First-principles data

Crystal; Space group; Theory; Calculated electronic band gap [eV]
monoclinic Y(SeO₃)F; P2₁/c; HSE; 5.84
triclinic manganese protactinium niobium oxide (Mn₂PaNbO₈); P1; HSE; 3.13
orthorhombic intermetallic MgIrCuZn; Pmmm; r²SCAN; 0.00
monoclinic calcium manganese bromide (CaMnBr₄); C2/m; HSE; 4.66
orthorhombic intermetallic TaNbCo; Fmmm; r²SCAN; 0.00
K5AgO2Cl2; Cmmm; HSE; 3.31
KTl2TaS4; Pmn21; r2SCAN+rVV10; 2.39
monoclinic scandium hafnium selenide (Sc₂HfSe₄); C2/m; HSE; 0.00
monoclinic ordered RuAs₀.₅P₁.₅; Pm; HSE; 0.85
monoclinic cesium thorium sulfide (Cs₂ThS₃); C2/m; HSE; 3.63
Hf6NiGe2; P-62m; r²SCAN; 0.00
olivine-type Mg₂SiS₄; -; HSE; 4.03